Calculated properties

compound & space group & case & method & remark & result \\
\hline
D022 Al$_3$V & - & $\mathrm{Co_{Al}}$ (site 2 of 2), sublattice concentration 1/27 & HSE & doubtful: the average over energy may be far from the value at the Fermi level itself, and can even change the other way & density of states within about 0.4 eV of the Fermi level 0.164 states/eV per atom \\
ordered Hg$_{0.5}$Zn$_{0.5}$C$_2$N$_2$Se$_2$ & I-4, tetragonal & $\mathrm{Si_{C}}$, sublattice concentration 1/8 & r2SCAN-L & doubtful: it includes the strain energy of another functional's geometry & substitution energy 0.92 eV \\